DFT results

## V_O–H complex near the a-Al$_2$O$_3$/a-SiO$_2$ interface, 0.6 Å into the amorphous Al2O3 from interface 1
hybrid DFT (HSE06) results
remark: one site in one model
spin-only total magnetic moment of the supercell, charge state -1: 0.00 μB
nearest-neighbour distance of the H atom (H–Al), q = -1: 1.616 Å
intrinsic atomic orbital (IAO) partial charge of H in charge state -1: -0.25 e

## wz-GaN:Be,Sn with 4.17% Be and 4.17% Sn as percentages of all cation sites, stress-free, one quasi-random Ga44Be2Sn2N48 cell
r2SCAN+rVV10 results
effective number of nearest neighbors of Ga: 4.0
average bond length of Ga: 1.944 Å
effective number of nearest neighbors of Be: 4.0
average bond length of Be: 1.820 Å
effective number of nearest neighbors of Sn: 4.0
average bond length of Sn: 2.045 Å